{"compound": "Cu(100)/ML Bi2Se3 junction", "method": "r2SCAN+rVV10 with HSE06 band edges", "remark": "the sheet didn't stay whole; this method failed a lab check: a barrier's change between two contacts, against spectra", "Schottky barrier Φn [eV]": -0.793}
{"compound": "orthorhombic AuCu3Zr4", "space_group": "Pmm2, no. 25", "method": "DFT-r2SCAN", "electric field gradient Vzz at Au [×10²¹ V/m²]": 35.0, "asymmetry parameter of the electric field gradient at Au": 0.14, "magnitude of CQ(Au) [MHz]": 463, "highest NQR transition frequency for Au [MHz]": 232}
{"compound": "tetragonal PtRu2Nb", "space_group": "P4/mmm, no. 123", "method": "DFT-r2SCAN", "electric field gradient Vzz at Nb [×10²¹ V/m²]": 0.21, "magnitude of CQ(Nb) [MHz]": 1.66, "highest NQR transition frequency for Nb [MHz]": 0.276, "electric field gradient Vzz at Ru [×10²¹ V/m²]": -1.50, "asymmetry parameter of the electric field gradient at Ru": 0.73}
{"compound": "K2NaBP2", "space_group": "C2/m", "method": "r2SCAN+SOC", "intrinsic electron or hole concentration at 900 K [cm^-3]": 6.9e+14}
{"compound": "rhombohedral MoIn6O12", "space_group": "R-3, no. 148", "system": "niobium substituting for molybdenum (NbMo), at the defect's most favorable μ limit", "method": "r2SCAN with HSE06 band edges", "formation energy at the VBM for charge state -1 [eV]": 2.61}
{"compound": "monoclinic Al2Pt8Ge", "space_group": "C2/m, no. 12", "method": "DFT-r2SCAN", "asymmetry parameter of the electric field gradient at Ge": 0.05}
{"compound": "Ca5Al2Sb", "space_group": "I4/mcm", "method": "DFT-r2SCAN", "magnitude of CQ(Sb) [MHz]": 1.47, "highest NQR transition frequency for Sb [MHz]": 0.441}
{"compound": "orthorhombic NiCu2S3", "space_group": "Imm2, no. 44", "method": "r2SCAN+SOC", "magnetocrystalline anisotropy constant [MJ/m³]": 0.14, "E_MCA [meV per magnetic atom]": 0.091}